Compound & Symmetry & Case & Theory & Density of states within about 0.4 eV of the Fermi level [states/eV per atom] \\
\hline
Ba2GeSi & Amm2 & neutral Ba interstitial, 28-atom cell & GGA-PBE & 0.444 \\